First-principles data

Calculations on F on N's site with added H near the interface of Si3N4 on the polar faces of GaN (6.1 Å into the GaN from its (0001) gallium-face interface with Si3N4 (interface 1)) with HISS (remark: one site in one model; a metastable level in HSE06; the same calculation in HSE06 missed its lab check) yield a +3/+2 CTL relative to the GaN VBM of 2.95 eV and a +2/+1 CTL relative to the GaN VBM of 1.15 eV. With HSE06, we obtain for an O vacancy with added F near the interface of Al2O3 on GaN(0001) (1.1 Å into the amorphous Al2O3 from interface 1, the Ga face, (0001), of GaN against Al2O3) (remark: one site in one model; one charge is only metastable; includes a wider rearrangement of the stack; its depth differs with its charge; this method missed its lab check) a +1/-1 CTL relative to the GaN VBM of 3.34 eV. With TASK, we obtain for an O vacancy near the interface of Al2SiO5 on GaN(0001) (5.0 Å into the amorphous Al2SiO5 from interface 1, the Ga face, (0001), of GaN against Al2SiO5, at a site bonded to 2 Al + 1 Si) (remark: one site in one model; a metastable level in HSE06; the same calculation in HSE06 missed its lab check) a +1/0 CTL relative to the GaN VBM of 1.63 eV. Calculations on a three-N-backbonded Ga dangling bond plus SH near the interface between SiO2 and the polar faces of GaN (0.6 Å into the GaN from its (0001) gallium-face interface with SiO2 (interface 1)) with HSE06 (remark: one site in one model; a lower structure may be missing; the passivant also bonds to other atoms; a nearby site is lower; a lower state of another sort isn't counted; its depth differs with its charge; this method missed its lab check) yield a +2/0 CTL relative to the GaN VBM of 0.62 eV. With HISS, we obtain for vacant Ga site near the interface of pseudomorphic Al0.5Ga0.5N on GaN(0001) (Al0.5Ga0.5N side of interface 2, which is the N-polar (000-1) face of GaN, 1.0 Å in, 4 N nearest neighbours) (remark: one site in one model; a metastable level in HSE06; a broken-symmetry spin state; the same calculation in HSE06 missed its lab check) a +1/0 CTL relative to the GaN VBM of 1.32 eV.